Calculated properties

We ran r2SCAN on Sc+P co-substituted Hf<sub>0.5</sub>Zr<sub>0.5</sub>O<sub>2</sub> with the tetragonal P42/nmc structure (cation-site fractions: 6.25% Sc, 6.25% P) (stress-free, one quasi-random Hf14Zr14Sc2P2O64 cell) (remark: not checked against measurements; the tetragonal cell is distorted, and is tetragonal only on average; the cell is held, and may deform if free) and found that its mean optical permittivity is 4.71. When tetragonal (P42/nmc) ZrO2 with V on 3.12% of the cation sites and N on 1.56% of the anion sites (stress-free, one quasi-random Zr31VO63N cell) is calculated with HSE06 (remark: not checked against measurements), the mean optical permittivity is 4.81. We ran PBEsol on monoclinic (P21/c) ZrO2 with Sr on 6.25% of the cation sites and W on 6.25% of the cation sites (stress-free, one quasi-random Zr28Sr2W2O64 cell) (remark: not checked against measurements) and found that its mean optical permittivity is 5.39. When Y,Ge-codoped polar orthorhombic (Pca2_1) HfO<sub>2</sub> with Y on 12.5% and Ge on 6.25% of the cation sites and compensating vacancies on 3.12% of the O sites (stress-free, one quasi-random Hf26Y4Ge2O62 cell) is calculated with r2SCAN (remark: not checked against measurements), the mean optical permittivity is 4.52. We ran r2SCAN+rVV10 on polar orthorhombic (Pca21) Hf<sub>0.5</sub>Zr<sub>0.5</sub>O<sub>2</sub> with Sr on 3.12% of the cation sites and Ta on 6.25% of the cation sites (stress-free, one quasi-random Zr15Hf14Ta2SrO64 cell) (remark: not checked against measurements) and found that its mean optical permittivity is 4.92. We ran r2SCAN on tetragonal (P42/nmc) HfO2 with Sc on 6.25% of the cation sites and Mo on 3.12% of the cation sites (stress-free, one quasi-random Hf29Sc2MoO64 cell) (remark: not checked against measurements; the tetragonal cell is distorted, and is tetragonal only on average) and found that its mean optical permittivity is 4.79. When polar orthorhombic (Pca21) ZrO2 with Pr on 12.5% of the cation sites and compensating vacancies on 3.12% of the O sites (stress-free, one quasi-random Zr28Pr4O62 cell) is calculated with r2SCAN (remark: not checked against measurements; the polar phase is strongly distorted), the mean optical permittivity is 4.91. We ran HSE06 on Li-doped tetragonal (P42/nmc) Hf<sub>0.5</sub>Zr<sub>0.5</sub>O<sub>2</sub> with Li on 6.25% of cation sites and compensating vacancies on 4.69% of O sites (stress-free, one quasi-random Hf15Zr15Li2O61 cell) (remark: not checked against measurements; the tetragonal cell is distorted, and is tetragonal only on average; the cell is held, and may deform if free; nearer to cubic than to tetragonal) and found that its mean optical permittivity is 4.41. When polar orthorhombic (Pca21) ZrO<sub>2</sub> with Ge on 3.12% of the cation sites and Ce on 3.12% of the cation sites (stress-free, one quasi-random Zr30GeCeO64 cell) is calculated with LDA (remark: not checked against measurements), the mean optical permittivity is 5.56. When polar orthorhombic (Pca21) Hf<sub>0.5</sub>Zr<sub>0.5</sub>O<sub>2</sub> with Sc on 12.5% of the cation sites and W on 6.25% of the cation sites (stress-free, one quasi-random Hf13Zr13Sc4W2O64 cell) is calculated with r2SCAN+rVV10 (remark: not checked against measurements), the mean optical permittivity is 5.00. When Sc-doped tetragonal (P42/nmc) HfO<sub>2</sub> with Sc on 12.5% of cation sites and compensating vacancies on 3.12% of O sites (clamped to the polar phase's (001) plane at 0% biaxial strain, in its own lowest orientation, one quasi-random Hf28Sc4O62 cell) is calculated with r2SCAN+rVV10 (remark: not checked against measurements; the tetragonal cell is distorted, and is tetragonal only on average), the mean optical permittivity is 4.66.